DFT results

DFT-r2SCAN predicts that Mg at the (112̄2)[11̄00] symmetric tilt grain boundary of hcp Ru (substituting for Ru 1.2 Å from the boundary plane, one solute atom per 0.95 nm²) (remark: this method missed its lab check) has a solute segregation energy, referenced to a substitutional site in bulk Ru (negative values favour segregation) of -0.21 eV.
DFT-r2SCAN predicts that Re at the coincidence interface of Ru(0001) with O-terminated α-quartz SiO2(0001) (substituting on the most open Ru site, one solute atom per 0.82 nm², matched at 13:4 surface cells, rotated by 13.9°, SiO2 strained by -0.9% and -0.9%) (remark: not checked against measurements; an idealized interface, with no sites tried inside the SiO2) has a solute segregation energy, referenced to a substitutional site in bulk Ru (negative values favour segregation) of 0.46 eV.
DFT-r2SCAN gives Pd at the Ru/TiN coincidence phase boundary, (0001) plane of Ru against the Ti-terminated (111) plane of TiN (substituting on the most open Ru site, one solute atom per 1.01 nm², matched at 16:13 surface cells, rotated by 13.9°, TiN strained by 0.3% and 0.3%) (remark: not checked against measurements; an idealized interface, with no sites tried inside the TiN) a solute segregation energy, referenced to a substitutional site in bulk Ru (negative values favour segregation) of -0.54 eV.
DFT-PBEsol gives Pt at the coincidence interface of Ru(0001) with β-Si₃N₄(0001) (one solute atom per 1.58 nm², matched at 25:3 surface cells, rotated by 30°, Si3N4 strained by 2.6% and 2.6%) (remark: not checked against measurements; an idealized interface, with no sites tried inside the Si3N4) a min E_seg vs. substitutional solute in bulk Ru (E_seg < 0: segregation favored) of -0.65 eV.
DFT-PBEsol gives chlorine at the coincidence-lattice interface between Ru(0001) and the N-terminated (0001̄) face of wurtzite-structure AlN (one solute atom per 0.76 nm², matched at 4:3 surface cells, rotated by 30°, AlN strained by 0.5% and 0.5%) (remark: not checked against measurements; an idealized interface, with no sites tried inside the AlN) a min E_seg vs. substitutional solute in bulk Ru (E_seg < 0: segregation favored) of -2.10 eV.